Simulation summary

[transition-state theory on r2SCAN+rVV10 (no better than guessing on published processes)] bare TiN(100) versus amorphous SiO2 with 4.1 OH per nm², initial uptake of MoOF4 after the inhibitor (dimethylamino)trimethylsilane (100 Pa; a layer with a one-molecule gap in each cell wherever it stays), precursor at 10 Pa (remark: this method missed its lab check on sticking probabilities; first steps on ideal surfaces, not a film's selectivity; one patch of a glass that a learned potential made; the slab has a lower form; this approach missed its lab check on selectivity): log10 of the uptake rate on TiN(100) over that on SiO2 (250 °C) = 5.7